Ag2CdZn3Ga2S8 (P1), at 2 GPa by r2SCAN -> computed electronic band gap 2.09 eV